{"formula": "spinel manganese(IV) oxide", "case": "neutral manganese-site vacancy (VMn), supercell of 24 atoms", "xc": "PBEsol", "remark": "not the ground state", "net spin moment of the cell [μB]": 17, "largest spin moment on one atom [μB]": 2.481}
{"formula": "MgCuVO4", "sg": "Cmcm", "case": "P substituting for O (4-fold site), 1 in 16", "xc": "PBEsol", "remark": "doubtful: the moment doesn't fit the electron count, so bands are partly filled on this k-mesh", "net spin moment of the cell [μB]": 0.516, "largest spin moment on one atom [μB]": 0.113}
{"formula": "Ga3Al3P5As", "sg": "P2", "case": "neutral P-on-Al antisite (next to 1 As and 3 P), 24-atom cell", "xc": "HLE17", "remark": "doubtful", "net spin moment of the cell [μB]": 0.079}
{"formula": "Bi3AgO4Br2", "sg": "Amm2, no. 38", "case": "germanium-for-bismuth substitution (GeBi) (site 2 of 3), substituted fraction x = 1/9", "xc": "r2SCAN+rVV10", "net spin moment of the cell [μB]": 1, "largest spin moment on one atom [μB]": 0.196}
{"formula": "PtCs2SSe", "sg": "Imm2, no. 44", "case": "neutral platinum-site vacancy (VPt), supercell of 35 atoms", "xc": "r2SCAN+D3(BJ)", "remark": "doubtful: the moment doesn't fit the electron count, so bands are partly filled on this k-mesh", "net spin moment of the cell [μB]": 1.252, "largest spin moment on one atom [μB]": 0.139}
{"formula": "In4ClI3", "sg": "Cmmm", "case": "Pd substituting for In (next to 1 Cl and 5 I), 1 in 16", "xc": "PBEsol", "remark": "doubtful: the moment doesn't fit the electron count, so bands are partly filled on this k-mesh", "net spin moment of the cell [μB]": 0.555, "largest spin moment on one atom [μB]": 0.245}
{"formula": "SnAu2BaS4", "sg": "I222, no. 23", "case": "chlorine-for-sulfur substitution (ClS), substituted fraction x = 1/16", "xc": "r2SCAN", "net spin moment of the cell [μB]": 1, "largest spin moment on one atom [μB]": 0.192}
{"formula": "ScGa2Al3N6", "sg": "P3m1", "case": "O substituting for N (site 4 of 6), 1 in 18", "xc": "OFR2", "net spin moment of the cell [μB]": 0.920, "largest spin moment on one atom [μB]": 0.155}
{"formula": "2H-zinc(II) sulfide", "case": "neutral zinc-site vacancy (VZn), supercell of 36 atoms", "xc": "PBEsol", "remark": "doubtful: the moment doesn't fit the electron count, so bands are partly filled on this k-mesh", "net spin moment of the cell [μB]": 0.501, "largest spin moment on one atom [μB]": 0.061}
{"formula": "W2S3Te", "case": "Bi substituting for W (next to 5 S and 1 Te) in a sheet, 1 in 12", "xc": "r2SCAN", "net spin moment of the cell [μB]": 1, "largest spin moment on one atom [μB]": 0.246}
{"formula": "SrHOI", "sg": "P6_3mc, no. 186", "case": "neutral hydrogen-site vacancy (VH), supercell of 32 atoms", "xc": "r2SCAN+rVV10", "net spin moment of the cell [μB]": 1, "largest spin moment on one atom [μB]": 0.870}
{"formula": "BiAg2O3", "sg": "Pnn2, no. 34", "case": "zinc-for-silver substitution (ZnAg) (3-fold site), substituted fraction x = 1/8", "xc": "SOGGA", "remark": "doubtful: the moment doesn't fit the electron count, so bands are partly filled on this k-mesh", "net spin moment of the cell [μB]": 0.623, "largest spin moment on one atom [μB]": 0.084}
{"formula": "TlO4Br", "sg": "Pnma, no. 62", "case": "cadmium-for-thallium substitution (CdTl), substituted fraction x = 1/4", "xc": "r2SCAN", "remark": "doubtful", "net spin moment of the cell [μB]": 0.332, "largest spin moment on one atom [μB]": 0.064}
{"formula": "calcium indium oxide", "sg": "Cmcm, no. 63", "case": "phosphorus-for-oxygen substitution (PO) (next to 2 Ca and 3 In), substituted fraction x = 1/16", "xc": "SOGGA11", "net spin moment of the cell [μB]": 0.998, "largest spin moment on one atom [μB]": 0.255}
{"formula": "IrBaNaH6", "sg": "F-43m, no. 216", "case": "cadmium-for-iridium substitution (CdIr), substituted fraction x = 1/4", "xc": "BLYP", "net spin moment of the cell [μB]": 1, "largest spin moment on one atom [μB]": 0.133}
{"formula": "ordered ZnSe0.5Te0.5", "sg": "P3m1, no. 156", "case": "bismuth-for-tellurium substitution (BiTe) (site 4 of 4), substituted fraction x = 1/12", "xc": "PBEsol", "remark": "doubtful: the moment doesn't fit the electron count, so bands are partly filled on this k-mesh", "net spin moment of the cell [μB]": 0.526, "largest spin moment on one atom [μB]": 0.084}
{"formula": "Ti2ZnMnO6", "sg": "R3, no. 146", "case": "cadmium-for-zinc substitution (CdZn), substituted fraction x = 1/4", "xc": "optPBE-vdW", "net spin moment of the cell [μB]": 20, "largest spin moment on one atom [μB]": 4.337}
{"formula": "KHBr2", "sg": "P6_3/mmc, no. 194", "case": "neutral bromine-site vacancy (VBr), supercell of 32 atoms", "xc": "r2SCAN+D3(BJ)", "net spin moment of the cell [μB]": 1, "largest spin moment on one atom [μB]": 0.639}
{"formula": "Al3GaIn3P7", "sg": "Cm, no. 8", "case": "neutral phosphorus-site vacancy (VP) (site 3 of 7), supercell of 42 atoms", "xc": "r2SCAN", "remark": "doubtful", "net spin moment of the cell [μB]": 1}
{"formula": "NiCoY2B2N2", "sg": "P-4m2, no. 115", "case": "neutral cobalt self-interstitial (Co(i)), supercell of 32 atoms", "xc": "HISS", "net spin moment of the cell [μB]": 4.862, "largest spin moment on one atom [μB]": 1.422}
{"formula": "A-site-ordered perovskite Mn4Cu3CaO12", "case": "iron-for-manganese substitution (FeMn), 25% Fe-doped", "xc": "LDA+U", "remark": "doubtful: the moment doesn't fit the electron count, so bands are partly filled on this k-mesh", "net spin moment of the cell [μB]": 14.62, "largest spin moment on one atom [μB]": 4.011}
{"formula": "double perovskite lanthanum zinc titanate", "case": "hafnium-for-lanthanum substitution (HfLa), substituted fraction x = 1/8", "xc": "PBEsol", "net spin moment of the cell [μB]": 1, "largest spin moment on one atom [μB]": 0.200}
{"formula": "NbCrSr2O6", "sg": "C2/m, no. 12", "case": "neutral strontium-site vacancy (VSr), supercell of 30 atoms", "xc": "PBEsol", "remark": "not the ground state", "net spin moment of the cell [μB]": 7, "largest spin moment on one atom [μB]": 1.898}
{"formula": "Ba3MgTaNbO9", "sg": "P3m1", "case": "neutral Ba vacancy (site 2 of 3), 30-atom cell", "xc": "r2SCAN+D3(BJ)", "remark": "doubtful: the cell isn't fully relaxed", "net spin moment of the cell [μB]": 2, "largest spin moment on one atom [μB]": 0.357}
{"formula": "AlB6N7", "sg": "C2, no. 5", "case": "neutral aluminum-site vacancy (VAl), supercell of 56 atoms", "xc": "r2SCAN+D3(BJ)", "net spin moment of the cell [μB]": 3, "largest spin moment on one atom [μB]": 0.448}
{"formula": "K3NO3", "sg": "I4cm", "case": "Sr substituting for K (6-fold site), 16.7% Sr", "xc": "r2SCAN", "net spin moment of the cell [μB]": 1, "largest spin moment on one atom [μB]": 0.199}
{"formula": "ordered Ga0.25Al0.75P0.75Sb0.25", "sg": "P3m1, no. 156", "case": "neutral aluminum-site vacancy (VAl) (next to 4 P), supercell of 32 atoms", "xc": "mTASK", "remark": "doubtful: the moment doesn't fit the electron count, so bands are partly filled on this k-mesh", "net spin moment of the cell [μB]": 1.444, "largest spin moment on one atom [μB]": 0.305}
{"formula": "orthorhombic tungstic oxide", "sg": "Pbcn, no. 60", "case": "magnesium-for-tungsten substitution (MgW), substituted fraction x = 1/8", "xc": "r2SCAN+rVV10", "remark": "doubtful: the run may have ended in a false, metastable or unconverged electronic or spin state", "net spin moment of the cell [μB]": 2, "largest spin moment on one atom [μB]": 1.427}
{"formula": "InVSbF6", "sg": "P3, no. 143", "case": "neutral fluorine-site vacancy (v(F)) (2-fold site), supercell of 27 atoms", "xc": "rVV10", "net spin moment of the cell [μB]": 8, "largest spin moment on one atom [μB]": 2.112}
{"formula": "Mn2Na3SbO6", "sg": "C2/m, no. 12", "case": "zinc-for-manganese substitution (ZnMn), substituted fraction x = 1/6", "xc": "PBEsol", "net spin moment of the cell [μB]": 5, "largest spin moment on one atom [μB]": 4.245}
{"formula": "KCuHfS3", "sg": "Cmcm", "case": "Nb substituting for Hf, 1 in 6", "xc": "PBEsol+SOC", "net spin moment of the cell [μB]": 0.998, "largest spin moment on one atom [μB]": 0.603, "largest orbital moment on one atom, in size [μB]": 0.072}
{"formula": "Pb7SSe4Te2", "sg": "Fmm2, no. 42", "case": "indium-for-lead substitution (InPb) (site 3 of 7), substituted fraction x = 1/14", "xc": "HSE06", "remark": "doubtful", "net spin moment of the cell [μB]": 0.000, "largest spin moment on one atom [μB]": 0.000}